Calculated properties

With ωB97M(2)//PBE0-D3(BJ), we obtain for the gas-phase reaction [CdH2]2 → 2 CdH2 (remark: not checked against measurements; the dimer is a loose pair) a dissociation enthalpy ΔH at 298 K of 26.6 kJ/mol.

With harmonic transition-state theory on optB88-vdW//rev-vdW-DF2, we obtain for the reaction HCl* → Cl* + H* on Si-terminated CoSi2(111) precovered with 16.1 Si per nm² (lateral cell area: 1.12 nm²) (remark: the same calculation in rev-vdW-DF2 missed its lab check on clean surfaces' barriers) a log10 of the rate constant of the forward reaction in s⁻¹ at 200 °C of 9.7, a log10 of the rate constant of the forward reaction in s⁻¹ at 300 °C of 10.1, a log10 of the rate constant of the forward reaction in s⁻¹ at 400 °C of 10.4, a common logarithm of the rate constant of the back reaction in s⁻¹ per site, at 300 °C and unit coverages of -1.9 and a log10 of the reactive sticking probability at 300 °C of -2.2.

Calculations on an O atom (bonded to 3 Zn; 3.31 Å from the defect) at an O vacancy holding one H (charge -1; as H on metal; the missing O was bonded to 1 In, 2 Ga and 1 Zn; nearest metals Ga at 1.3 Å, In at 1.7 Å, Zn at 2.7 Å, Ga at 3.1 Å and Zn at 3.3 Å) in amorphous indium gallium zinc oxide with an atomic ratio of In:Ga:Zn = 2:1:3 with r²SCAN (remark: not checked against measurements; a learned potential made the glass; metals trap two of the electrons, and in HSE06 such forms are almost never as stable as charge +1; without the cell's charged background, about 0.2 eV higher per unit of positive charge; with the core hole its sign may differ) yield an initial-state oxygen 1s core-electron binding energy minus its mean value in the film without defects of -0.39 eV and a ΔEB(O 1s, initial state) with respect to the same site in the defect-free cell of -0.23 eV.

Calculations on the gas-phase reaction Zr(vinyl)Cl3 → ZrHCl3 + C2H2 with transition-state theory on ωB97M(2)//PBE0-D3(BJ) (remark: not checked against measurements; the saddle lies below the separated products) yield a log10 of the high-pressure-limit rate constant in s⁻¹ at 200 °C of -5.6, a log10 of the high-pressure-limit rate constant in s⁻¹ at 300 °C of -2.3 and a log10 of the high-pressure-limit rate constant in s⁻¹ at 400 °C of 0.0.

With r2SCAN+rVV10//rev-vdW-DF2, we obtain for C2H5 adsorbed on N-terminated ε-TaN(10-11) (remark: the same calculation in rev-vdW-DF2 missed its lab check) a ΔE_form (ref. CH4(g) and H2(g)) of 0.07 eV.

Calculations on a C atom (in C2H4O; bonded to H, O and C, and to N of the surface) of reacted MeCHO (turned into C2H6NO (with NH2 from the slab, on Si)) on β-Si3N4(0001) slab terminated by 6.0 NH2 and 6.0 NH per square nanometer of surface (surface concentration Γ = 0.67 nm⁻²) with r2SCAN ΔSCF on r2SCAN+rVV10 geometries (remark: not checked against measurements; other products may be lower) yield a core-level C 1s binding-energy shift (relative to C bonded to H, O and C in gaseous MeCHO) of -2.95 eV, an initial-state part of the C 1s shift (relative to C bonded to H, O and C in gaseous MeCHO) of -1.07 eV and a final-state (screening) part of the C 1s shift (relative to C bonded to H, O and C in gaseous MeCHO) of -1.88 eV.

Calculations on a C atom (in C8H8O2Ru; bonded to O and Ru, and to Cu of the surface; one of 2 alike) of reacted tricarbonyl(1,3-cyclohexadiene)ruthenium (split into C8H8O2Ru (on Cu) and CO (on Cu)) on clean Cu(111) (surface concentration Γ = 1.14 nm⁻²) with r2SCAN on r2SCAN+rVV10 geometries (remark: other products may be lower) yield a ground-state Bader charge of C of 0.85 e, a Bader charge of C with the core hole (hole charge included) of 0.18 e and an extra electrons in the adsorbate's Bader volumes with the core hole relative to the ground state (overestimate of charge transfer) of 0.93.

With rev-vdW-DF2, we obtain for a single W_Al defect in the first atomic layer of IrAl(110) (Al/Ir termination) a vertical offset of W above the highest atoms of the clean substrate of -0.12 Å, an off-site relaxation distance of tungsten of 0.12 Å, a distance between W and the closest Ir atom of 2.62 Å, a distance between W and the closest Al atom of 2.99 Å, a q_Bader(W) of 0.95 e and a largest host-lattice atomic displacement u_max of 0.16 Å.

Calculations on Ni(CH2CHCH2)* dissociation to Ni(CH2CHCH)* and H* on the Al/Ni-terminated NiAl(110) surface at a preadsorbed Al(CH3) coverage of 6.4 nm⁻² (lateral cell area: 0.94 nm²) with harmonic transition-state theory on RPBE//rev-vdW-DF2 (remark: the layer rearranges into a higher form than its reference, and a lower one may exist) yield a log10 of the rate constant of the forward reaction in s⁻¹ at 200 °C of 1.8, a log10 of the rate constant of the forward reaction in s⁻¹ at 300 °C of 3.7 and a log10 of the rate constant of the forward reaction in s⁻¹ at 400 °C of 5.1.

Calculations on oxygen at the coincidence interface joining Rh(111) to a graphene bilayer (most stable site, one solute atom per 0.81 nm², matched at 13:16 surface cells, rotated by 13.9°, graphene strained by -1.6% and -1.6%) with r2SCAN+rVV10 (remark: an idealized interface, with no sites tried inside the graphene) yield a shortest O–Rh interatomic distance involving the solute of 1.95 Å, a shortest O–C interatomic distance involving the solute of 2.46 Å, an O solute charge from Bader analysis of -0.84 e and an atomic volume of the O solute (Voronoi) of 12.6 Å^3.

With transition-state theory with Eckart tunneling on ωB97M-V//ωB97X-D3(BJ), we obtain for the gas-phase protolysis Ni(CH2CHCH2)Cp + N2H4 → Ni(CH2CHCH2)(NH2NH) + CpH (remark: this method missed its lab check on rates) a base-10 logarithm of the limiting high-pressure rate constant k∞ in cm³ molecule⁻¹ s⁻¹ at 100 °C of -29.9, a base-10 logarithm of the limiting high-pressure rate constant k∞ in cm³ molecule⁻¹ s⁻¹ at 200 °C of -26.6, a base-10 logarithm of the limiting high-pressure rate constant k∞ in cm³ molecule⁻¹ s⁻¹ at 300 °C of -24.4 and a base-10 logarithm of the limiting high-pressure rate constant k∞ in cm³ molecule⁻¹ s⁻¹ at 400 °C of -22.9.

With optB88-vdW//rev-vdW-DF2, we obtain for the reaction Mo(NH2)Cl* → Mo(HCl)(NH)* on Mo/N-terminated β-Mo2N(001) (remark: the same calculation in rev-vdW-DF2 missed its lab check; the program warned about an electronic state) an intrinsic activation energy of the surface step, from the adsorbed reactant of 2.80 eV.

Calculations on Cl substituting for Ca in an off-center position in CaSi (space group Cmcm) with RPBE + defect scattering theory (remark: not checked against measurements) yield a Δρ0,avg/c in the dilute limit of 57.1 μΩ cm per at.%.

Calculations on gaseous BMeCl2 (name: dichloro(methyl)borane) with r2SCAN-D4//ωB97X-D3(BJ) (remark: not checked against measurements; the ion is at best metastable) yield an AEA of 0.20 eV and a VDE (anion) of 1.27 eV.

Calculations on the gas-phase dissociative ionization e⁻ + FeF(CO)2 → FeF(CO)⁺ + CO + 2 e⁻ with ωB97M-V//ωB97X-D3(BJ) (remark: not checked against measurements; a ground state's spin is unsure) yield a thermodynamic threshold energy at 0 K of 8.55 eV.

With HSE06-D3(BJ)//r2SCAN+rVV10, we obtain for the reaction CCTBA → CO* + C11H10Co2O5* (dissociative adsorption) on pristine α-Al2O3(0001) (lateral cell area of 1.37 nm²) (remark: r2SCAN+rVV10 missed its lab check on barriers; a lower path may exist; its electronic state is in doubt) an ETS − E(separated reactants) of 0.07 eV and a reverse reaction barrier of 0.50 eV.